PET-OMat-S (machine-learned potential) run on Ca1 Pb4 Se4 Te1 in #87 finished: formation energy = -0.8 eV per atom
MACE-MPA-0 (machine-learned potential) run on I12 K1 Rb3 Sn2 in #1 finished: formation energy = -1.0 eV per atom
DFT (r2SCAN) run on Co11 Pd3 in #156 (remark: doubtful: it includes the strain energy of another functional's geometry) finished: formation energy = 0.1 eV per atom
DFT (PBEsol) run on Cu6 Pt1 in #166 finished: formation energy = 0.0 eV per atom
DFT (r2SCAN) run on Bi1 Cs1 K3 O12 Ta3 in #166 finished: formation energy = -2.5 eV per atom
r2SCAN+SOC run on Ag7Cu3 in P4/mmm (remark: doubtful: it includes the strain energy of another functional's geometry) finished: formation energy = 0.0 eV per atom
MACE-MPA-0 (machine-learned potential) run on SrMg2Au4Al in R-3m finished: formation energy = -0.6 eV per atom
DFT (r2SCAN) run on Cu1 Ni2 W1 in #123 finished: formation energy = 0.0 eV per atom
PET-MAD-S 1.6+D3(BJ) (machine-learned potential) run on lutetium lithium fluoride (LiLuF4) in #88 finished: formation energy = -4.1 eV per atom
PET-OMat-S (machine-learned potential) run on Fe2 Pr1 Si2 in #139 finished: formation energy = -0.6 eV per atom
BLYP run on Au3 Sb2 Sn2 in #12 (remark: doubtful: it includes the strain energy of another functional's geometry) finished: formation energy = 0.0 eV per atom
rVV10 run on Hf3 Se6 Te2 Zr1 in #8, two-dimensional crystal, 1-layer finished: formation energy = -1.1 eV per atom
DFT (PBEsol) run on thorium disilicide (ThSi2) in #191 finished: formation energy = -0.7 eV per atom [expt.: formation enthalpy -174.1 kJ/mol, or -0.6015 eV/atom (hexagonal, 298 K)]
DFT (r2SCAN) run on Mg6RhBi2 in P-62m finished: formation energy = -0.3 eV per atom
optB88-vdW run on Nb1 O8 Ta1 Ti1 V1 in #25 finished: formation energy = -2.8 eV per atom
DFT (LDA) run on AgAlSe2 in P42/m (remark: doubtful: it includes the strain energy of another functional's geometry) finished: formation energy = -0.4 eV per atom
SevenNet-0 (machine-learned potential) run on Ag2 Rh1 Zr1 in #139 finished: formation energy = -0.3 eV per atom
SevenNet-0 (machine-learned potential) run on Au1 Bi1 F12 Sb1 in #1 (remark: doubtful: it includes the strain energy of another functional's geometry) finished: formation energy = -1.7 eV per atom
PET-OMat-S (machine-learned potential) run on HfPdBi in P-62m finished: formation energy = -0.2 eV per atom
hybrid DFT (HSE06) run on Au3 K1 Sn3 in #59 (remark: doubtful: it includes the strain energy of another functional's geometry) finished: formation energy = -0.2 eV per atom
DFT (LDA) run on As3 Ge1 In1 Zn1 in #8 (remark: doubtful: it includes the strain energy of another functional's geometry) finished: formation energy = -0.1 eV per atom
DFT (LDA) run on Ag2 Si1 Te3 in #36 finished: formation energy = 0.1 eV per atom
DFT (r2SCAN) run on C2 Ta1 V1 in #12 finished: formation energy = -0.6 eV per atom
DFT (PBEsol) run on Au1 Sc1 Y2 in #44 finished: formation energy = -0.4 eV per atom